{"compound": "Cs3Cu2AuZr3N6", "space_group": "No. 21", "method": "WC", "remark": "doubtful: it includes the strain energy of another functional's geometry", "mixing energy relative to CsCuZrN2 and CsAuZrN2 in the P-4m2 structure [meV atom⁻¹]": -6.521}